Simulation summary

With DFT-r2SCAN, we obtain for lithium iron palladium germanide (LiFe2Pd6Ge4) (P6/mmm, #191) a V/N of 16 Å^3/atom. With DFT-HSE06, we obtain for ReCsBr2Cl2 (C2/c, #15) a calculated band-gap energy of 3.1 eV. Calculations on the Ni-Os-Al compound NiOsAl2 (I4/mmm, #139) with DFT-r2SCAN yield an E_form of -0.6 eV atom⁻¹. Calculations on Sr2Sm2Zr3F22 (C2/m) with PBE0 (remark: 4f moments left out) yield a total magnetic moment per atom of 0.0 Bohr magnetons per atom.